## zinc-blende GaP (space group F-43m), Ca on Ga's site
r2SCAN results
remark: this charge state isn't settled
closest calcium–phosphorus distance, charge state +1: 2.67 Å
Ca off-site displacement, q = +1: 0.98 Å

## ordered Hf0.5Zr0.5O2 (space group Pc), fluorine–gallium defect pair (F_O–Ga_Hf), ferroelectric orthorhombic phase with alternating (001) planes of Hf and Zr, q = -1, S = 1/2, at the O site neighboring 2 Hf and 1 Zr at 2.11 Å on average, near-C1 symmetry
HSE06 results
remark: this charge is never the stable one
sum of F atomic spin populations: 0.04 electrons
sum of Ga atomic spin populations: 0.51 electrons
sum of Hf atomic spin populations: 0.03 electrons
sum of O atomic spin populations: 0.36 electrons
sum of Zr atomic spin populations: 0.07 electrons

## Ge(110) surface with each topmost Ge atom bonded to one H atom, etch step (*Ge)(*GeH)2Ge• + BCl3(g) → (*Ge)(*GeH)2GeCl + BCl2(g) (the dangling bond taking Cl from BCl3), simulation cell of 1.36 nm²
r²SCAN+rVV10 results
remark: its k-points omit Γ, so the gap may be too wide
E_LUMO of the reacted slab (E_vac = 0, any gas product removed): -3.07 eV

## the second transition state in the aqueous cleavage of the Mo-O bond of MoO2(OH)-OMoO2OH (a cluster model of MoO3) by HF, 2 further explicit waters, etchant at 1 mol/L, a path on which the metal first binds the new group; at this point: Mo-O breaks and H transfer
ωB97M-V/SMD//B3LYP-D4 results
bond order (Wiberg) of the Mo–O linkage to the departing fragment: 0.04
intrinsic atomic orbital partial charge on the central molybdenum atom: 1.99 e
IAO-derived partial atomic charge on the O being displaced: -0.59 e

## Al3Pd2 (space group P-3m1), D5_13, shear on the (11-20) plane in the [0001] direction, remaining stresses relaxed to zero
PBEsol results
remark: the indices depend on the axes' setting, which may be turned 180° about c from the usual one
true shear stress at a shear strain of 17.5%: 8.73 GPa
true shear stress at a shear strain of 18.4%: 8.39 GPa
true shear stress at a shear strain of 19.2%: 1.86 GPa
true shear stress at a shear strain of 21%: 1.37 GPa

## silicon (001) (clean, 2x1 reconstruction), gain peak (mostly the Si-H stretch of SiH bonded to C and two Si) in the infrared difference spectrum (after less before, reacting groups only, field normal to the surface, 20 cm-1 line width) of the step SiH4(g) → SiH3* + H* (at the two atoms of one dimer (bare Si and bare C)), in-plane cell area of 2.4 nm²
r²SCAN+rVV10 results
remark: not checked against measurements; the structure has an imaginary mode, so may not be a minimum; the product may have lower forms
height-matched single-line IR intensity gained per simulation cell: 10 km/mol

## gas-phase oxidative addition Mo(EtCp)2 + SiH4 → MoH(EtCp)2(SiH3)
ωB97M-V//ωB97X-D3(BJ) results
remark: this method missed its lab check on transition metals' reaction enthalpies
enthalpy change of the reaction at 298 K: -137.8 kJ mol⁻¹
reaction Gibbs energy Δ_rG at 100 °C and 1 bar: -71.6 kJ mol⁻¹
reaction Gibbs energy Δ_rG at 200 °C and 1 bar: -54.1 kJ mol⁻¹
reaction Gibbs energy Δ_rG at 300 °C and 1 bar: -36.8 kJ mol⁻¹
reaction Gibbs energy Δ_rG at 400 °C and 1 bar: -19.6 kJ mol⁻¹

## cassiterite (SnO2), osmium substitutional on tin, N↑ − N↓ equivalent to 2 μB at q = +2 and 3 μB at q = +1, higher-lying local minimum at q = +2
r²SCAN + one-dimensional multiphonon theory with HSE06 coupling results
remark: a lower electronic state was found; other routes probably dominate; depends on where the coupling is taken; such values missed their lab check badly, and real capture can be far faster
direct multiphonon electron capture cross-section at room temperature, charge state +2: 6.9e-20 cm²